Simulation summary

Within DFT (PBEsol), cristobalite-type BPO4 (I-4) (remark: without LO-TO splitting) is found to have a top optical phonon of 1098 cm⁻¹. Within revTPSS, ordered CdSe0.4Te0.6 (Cm) (remark: doubtful: it includes the strain energy of another functional's geometry) is found to have an energy of formation of -0.4 eV per atom. Within DFT (PBEsol), Hf2 K1 Se6 Y1 (Amm2) is found to have a calculated band gap of 0.2 eV. ordered GaAs0.25Sb0.75 (Amm2) (-1% axial strain in the [010] direction) was studied in DFT (PBE), where its energy relative to the unstrained cell equals 0.705 meV/atom and its uniaxial stress, positive in tension equals -0.768 GPa. Zn2SiO4 phase II was studied in r2SCAN meta-GGA, where its calculated band gap equals 3.4 eV. In experiments on Zn2SiO4 (willemite, R-3), the band gap is 5.4 eV. Within DFT (PBEsol), ordered Cd0.5Hg0.5S (Cm) (-0.5% axial strain in the [100] direction) is found to have an energy relative to the unstrained cell of 0.115 meV/atom and a uniaxial stress, positive in tension of -0.237 GPa. Within DFT (PBEsol), Al2 Co1 Ru1 (P4/mmm) (+1% axial strain in the [110] direction) is found to have a mean transverse strain of -0.290 %. Within DFT (PBEsol), Sc3InAl3N7 (I4mm) (+2.25% shear strain between [110] and [001]) is found to have an energy relative to the unstrained cell of 2.867 meV/atom and a shear stress of 3.950 GPa. Within PET-OMat-S (machine-learned potential), C2 Ta1 V1 (R-3m) is found to have a lowest optical phonon at the zone centre (negative if imaginary) of 126.1 cm⁻¹. Bi1 Pb1 (R-3m) was studied in DFT-LDA, where its mean Fermi velocity equals 13.59 10⁵ m/s. Within MACE-MPA-0 (machine-learned potential), Co7 Mo3 Nb2 W1 (R3m) is found to have an energy of formation of -0.1 eV per atom. Ag1 Sb1 Se1 Te1 (P3m1) (biaxially strained by -2% in the (0001) plane) was studied in DFT (PBE), where its strain normal to the (0001) plane equals 2.070 %.